film of hexagonal BaAgP(10-12) on tetragonal CdSnAs2(110) by r²SCAN+rVV10 with HSE06 band edges -> band offset VBM(BaAgP) − VBM(CdSnAs2) 0.110 eV, band offset CBM(BaAgP) − CBM(CdSnAs2) 0.653 eV
film of hexagonal WSe2(0001) on triclinic Ca2V2O7(001) by r²SCAN+rVV10 with HSE06 band edges -> band offset VBM(WSe2) − VBM(Ca2V2O7) 2.68 eV, band offset CBM(WSe2) − CBM(Ca2V2O7) -0.412 eV
film of tetragonal Ba2OTe(001) on cubic GaAs(100) by r²SCAN+rVV10 with HSE06 band edges -> band offset VBM(Ba2OTe) − VBM(GaAs) -0.892 eV, band offset CBM(Ba2OTe) − CBM(GaAs) 0.217 eV
film of scheelite-type CaWO4(101) on orthorhombic BaCO3(001), lattice match 2 by r²SCAN+rVV10 with HSE06 band edges -> band offset VBM(CaWO4) − VBM(BaCO3) -0.182 eV, band offset CBM(CaWO4) − CBM(BaCO3) -0.866 eV
film of rhombohedral Bi2Se3(0001) on NaCl-type LiI(111) by r²SCAN+rVV10 with HSE06 band edges -> band offset VBM(Bi2Se3) − VBM(LiI) -0.244 eV, band offset CBM(Bi2Se3) − CBM(LiI) -4.99 eV
film of orthorhombic CaSnO3(010) on tetragonal Hg2GeSe4(001) by r²SCAN+rVV10 with HSE06 band edges -> band offset VBM(CaSnO3) − VBM(Hg2GeSe4) -1.33 eV, band offset CBM(CaSnO3) − CBM(Hg2GeSe4) 1.76 eV
Fm-3m KCl(110) on I41/amd YPO4(100) by r²SCAN+rVV10 with HSE06 band edges -> band offset VBM(KCl) − VBM(YPO4) -0.239 eV, band offset CBM(KCl) − CBM(YPO4) -1.52 eV
film of columbite-type CaNb2O6(010) on t-ZrO2(001) by r²SCAN+rVV10 with HSE06 band edges -> band offset VBM(CaNb2O6) − VBM(ZrO2) -0.0699 eV, band offset CBM(CaNb2O6) − CBM(ZrO2) -0.477 eV